| Crystal | Symmetry | Case | Functional | Theoretical lowest direct bandgap [eV] |
|---|---|---|---|---|
| ScTeI | Pmmn | two-dimensional crystal, layer count 2 | LDA | 0.633 |